Simulation summary

Crystal; Space group; Method; Result
U2NpZrN4; P2/m, #10; r2SCAN; "electric field gradient Vzz at Zr -2.87 ×10²¹ V/m²; Zr quadrupolar asymmetry parameter ηQ 0.20; abs(CQ) for Zr 12.2 MHz; highest-frequency Zr NQR line 3.64 MHz"
Zr2FeH5; P4/ncc, #130; r2SCAN; "electric field gradient Vzz at Zr 1.96 ×10²¹ V/m²; Zr quadrupolar asymmetry parameter ηQ 0.48; abs(CQ) for Zr 8.33 MHz; highest-frequency Zr NQR line 2.40 MHz; electric field gradient Vzz at Fe -0.74 ×10²¹ V/m²; Fe quadrupolar asymmetry parameter ηQ 0.00"
Y4SiPTe2; P2/m; r2SCAN+rVV10; "electric field gradient Vzz at Si 0.31 ×10²¹ V/m²; Si quadrupolar asymmetry parameter ηQ 0.11; electric field gradient Vzz at P -0.43 ×10²¹ V/m²; P quadrupolar asymmetry parameter ηQ 0.75"
Ti6Fe5Ni; Cmmm; r2SCAN; "electric field gradient Vzz at Ni 0.46 ×10²¹ V/m²; Ni quadrupolar asymmetry parameter ηQ 0.84; abs(CQ) for Ni 1.80 MHz; highest-frequency Ni NQR line 0.998 MHz"
Fr2LiYbBr6; Fm-3m, #225; r2SCAN+rVV10; "electric field gradient Vzz at Fr -0.159 ×10²¹ V/m²; Fr quadrupolar asymmetry parameter ηQ 0.00; electric field gradient Vzz at Li 0.00 ×10²¹ V/m²; electric field gradient Vzz at Br 12.2 ×10²¹ V/m²; Br quadrupolar asymmetry parameter ηQ 0.19; abs(CQ) for Br 90.9 MHz"
RbKGeS3; C2/m, #12; r2SCAN+rVV10; "electric field gradient Vzz at Rb 3.06 ×10²¹ V/m²; Rb quadrupolar asymmetry parameter ηQ 0.06; abs(CQ) for Rb 9.88 MHz; highest-frequency Rb NQR line 4.94 MHz; electric field gradient Vzz at K -0.89 ×10²¹ V/m²; K quadrupolar asymmetry parameter ηQ 0.95"
K3CrPu2Se6; C2/m, #12; r2SCAN+rVV10; "electric field gradient Vzz at Cr 0.33 ×10²¹ V/m²; Cr quadrupolar asymmetry parameter ηQ 0.29; abs(CQ) for Cr 1.21 MHz; highest-frequency Cr NQR line 0.611 MHz"
LiAgNpBr6; P-31c, #163; r2SCAN+U; "electric field gradient Vzz at Li -0.007 ×10²¹ V/m²; Li quadrupolar asymmetry parameter ηQ 0.00; abs(CQ) for Li 0.0070 MHz; highest-frequency Li NQR line 0.0035 MHz; electric field gradient Vzz at Ag -0.57 ×10²¹ V/m²; Ag quadrupolar asymmetry parameter ηQ 0.00"
YCoIn4Ga; P4/mmm; r2SCAN; "electric field gradient Vzz at In 19.1 ×10²¹ V/m²; In quadrupolar asymmetry parameter ηQ 0.56; abs(CQ) for In 357 MHz; highest-frequency In NQR line 58.0 MHz; electric field gradient Vzz at Ga 5.90 ×10²¹ V/m²; Ga quadrupolar asymmetry parameter ηQ 0.00"
Ba3NbP4; Pnma, #62; r2SCAN+rVV10; "electric field gradient Vzz at Nb 5.66 ×10²¹ V/m²; Nb quadrupolar asymmetry parameter ηQ 0.64; abs(CQ) for Nb 43.8 MHz; highest-frequency Nb NQR line 7.06 MHz"
Mg3InSn2; Cmmm, #65; r2SCAN; "electric field gradient Vzz at In -4.49 ×10²¹ V/m²; In quadrupolar asymmetry parameter ηQ 0.02; abs(CQ) for In 83.9 MHz; highest-frequency In NQR line 14.0 MHz; electric field gradient Vzz at Sn -11.1 ×10²¹ V/m²; Sn quadrupolar asymmetry parameter ηQ 0.02"
Sr5Ag2; C2/c, #15; r2SCAN; "electric field gradient Vzz at Ag 3.20 ×10²¹ V/m²; Ag quadrupolar asymmetry parameter ηQ 0.92"
nitromagnesite (Mg(NO3)2·6H2O); -; r2SCAN+rVV10; "electric field gradient Vzz at N -0.39 ×10²¹ V/m²; N quadrupolar asymmetry parameter ηQ 0.26; abs(CQ) for N 0.192 MHz; highest-frequency N NQR line 0.157 MHz; electric field gradient Vzz at Mg -0.25 ×10²¹ V/m²; Mg quadrupolar asymmetry parameter ηQ 0.52"
CaMg2Rh2; P4/mbm, #127; r2SCAN; "electric field gradient Vzz at Ca 5.90 ×10²¹ V/m²; Ca quadrupolar asymmetry parameter ηQ 0.00; abs(CQ) for Ca 5.82 MHz; highest-frequency Ca NQR line 1.25 MHz; electric field gradient Vzz at Mg -0.65 ×10²¹ V/m²; Mg quadrupolar asymmetry parameter ηQ 0.86"
Ta3MoMn2; P4/mmm, #123; r2SCAN; "electric field gradient Vzz at Mo 3.77 ×10²¹ V/m²; Mo quadrupolar asymmetry parameter ηQ 0.00; abs(CQ) for Mo 2.01 MHz; highest-frequency Mo NQR line 0.602 MHz; electric field gradient Vzz at Mn -1.74 ×10²¹ V/m²; Mn quadrupolar asymmetry parameter ηQ 0.00"
Rb2BiCuBr6; Fm-3m; r2SCAN+rVV10; "electric field gradient Vzz at Rb 0.00 ×10²¹ V/m²; electric field gradient Vzz at Bi 0.00 ×10²¹ V/m²; electric field gradient Vzz at Cu 0.00 ×10²¹ V/m²; electric field gradient Vzz at Br 28.3 ×10²¹ V/m²; Br quadrupolar asymmetry parameter ηQ 0.00; abs(CQ) for Br 211 MHz"
Li2Ge3I8; C2/m; r2SCAN+rVV10; "electric field gradient Vzz at Li 0.023 ×10²¹ V/m²; Li quadrupolar asymmetry parameter ηQ 0.09; abs(CQ) for Li 0.022 MHz; highest-frequency Li NQR line 0.011 MHz"
Ti2V3Al3; Pmmm, #47; r2SCAN; "electric field gradient Vzz at Ti -1.86 ×10²¹ V/m²; Ti quadrupolar asymmetry parameter ηQ 0.83; abs(CQ) for Ti 11.1 MHz; highest-frequency Ti NQR line 2.20 MHz"
C12H11Br2CuN3; P21, #4; r2SCAN+rVV10; "electric field gradient Vzz at Cu -8.37 ×10²¹ V/m²; Cu quadrupolar asymmetry parameter ηQ 0.18; abs(CQ) for Cu 44.5 MHz; highest-frequency Cu NQR line 22.4 MHz"
C8H10I2; C2/c; r2SCAN+rVV10; "electric field gradient Vzz at I 103 ×10²¹ V/m²; I quadrupolar asymmetry parameter ηQ 0.09; abs(CQ) for I 1722 MHz; highest-frequency I NQR line 516 MHz"
CeSiO4; I41/amd; r2SCAN; "electric field gradient Vzz at Ce -1.36 ×10²¹ V/m²; Ce quadrupolar asymmetry parameter ηQ 0.00; electric field gradient Vzz at Si -1.96 ×10²¹ V/m²; Si quadrupolar asymmetry parameter ηQ 0.00; electric field gradient Vzz at O 4.10 ×10²¹ V/m²; O quadrupolar asymmetry parameter ηQ 0.54"
MnRhGe; Pnma, #62; r2SCAN; "electric field gradient Vzz at Ge 7.08 ×10²¹ V/m²; Ge quadrupolar asymmetry parameter ηQ 0.35; abs(CQ) for Ge 33.6 MHz; highest-frequency Ge NQR line 5.54 MHz"
Sr2Ag3AuIn4; P-4m2, #115; r2SCAN; "electric field gradient Vzz at Sr 0.92 ×10²¹ V/m²; Sr quadrupolar asymmetry parameter ηQ 0.08; abs(CQ) for Sr 6.81 MHz; highest-frequency Sr NQR line 1.13 MHz"
Ba2Rh3AuSn4; P-4m2, #115; r2SCAN; "electric field gradient Vzz at Ba 2.02 ×10²¹ V/m²; Ba quadrupolar asymmetry parameter ηQ 0.48; abs(CQ) for Ba 11.5 MHz; highest-frequency Ba NQR line 5.99 MHz"